Computed values

Formula  Symmetry  System  Functional  Remark  Magnetic moment per atom [μ_B/atom]  expt.
AlO6RuSb2  C2/m, #12  -  PBEsol  -  0.1  -
CoLa2MnSi2  P-4m2, #115  -  LDA  -  0.0  -
cubic O3RuSr  Pm-3m, #221  at 5 GPa  HSEsol  -  0.4  O3RuSr (perovskite) at ambient pressure: saturation moment per atom 0.32 μB (approximate, ground state)
Al9Co2Eu  P6/mmm, #191  at 5 GPa  PBE  -  0.6  -
Ca2Cl2CrO2  I4/mmm, #139  -  PBEsol  not the ground state  0.6  -
Al4Co2MnNi  Cmmm, #65  -  PBEsol  -  0.1  -
AgGdHgPt  F-43m, #216  -  r2SCAN  -  1.8  -
CdMnSe2  R-3m, #166  +1.5% uniaxial strain along [0001]  WC  -  0.0  -